At the rev-vdW-DF2 level, the surface reaction NH₃_ads → NH₂_ads + H_ads on Rh(111) with 9.9 × 10¹⁴ cm⁻² of preadsorbed CO (slab cell with a surface area of 1.01 nm²) (remark: this method missed its lab check on clean surfaces' barriers) shows a transition-state energy relative to the adsorbed reactant of 1.98 eV, an Ea,rev (from separately adsorbed products) of 0.87 eV, an ETS relative to the gas-phase reactant of 0.44 eV and a change in transition-state energy from the clean surface, with both energies relative to the gas of 0.21 eV.
According to optB88-vdW//rev-vdW-DF2, MoO₂Br₂* → MoOBr₂* + O* on Cl-precovered, Si-terminated tetragonal MoSi₂(112) (8.1 Cl/nm²) (slab cell with a surface area of 1.24 nm²) (remark: the same calculation in rev-vdW-DF2 missed its lab check on clean surfaces' barriers; the surface itself rearranges; an adsorbed state may be short-lived; the layer has a lower arrangement that the search missed; the layer rearranges into a higher form than its reference, and a lower one may exist; may include a further rebuilding of the surface) has a transition-state energy relative to the adsorbed reactant of 0.28 eV.
At the rev-vdW-DF2 level, the CCHCHCC–H bond-breaking step CCHCHCHC* → CCHCHCC* + H* on Al-terminated D023-ZrAl₃(110) (remark: this method missed its lab check) shows a transition-state energy relative to the adsorbed reactant of 1.01 eV.
At the r2SCAN+rVV10//rev-vdW-DF2 level, the reaction Ru(Me-amd)2(CO)2* → Ru(Me-amd)2(CO)* + CO* on Ru(0001) precovered with 15.7 Zn per nm² (1.59 nm² cell, Me-amd: N,N'-dimethylacetamidinate) (remark: the same calculation in rev-vdW-DF2 missed its lab check on clean surfaces' barriers) shows a transition-state energy relative to the adsorbed reactant of 0.94 eV and an ETS relative to the gas-phase reactant of 0.17 eV.